{"formula": "an O vacancy with added H and F near the interface of SiO2 on the polar faces of 4H-SiC", "case": "0.9 Å into the amorphous SiO2 from interface 1, the Si face, (0001), of 4H-SiC against SiO2", "xc": "TASK", "remark": "one site in one model; its depth differs with its charge; the same calculation in HSE06 missed its lab check", "position of the +2/0 charge transition level relative to the valence-band maximum of 4H-SiC [eV]": 0.74}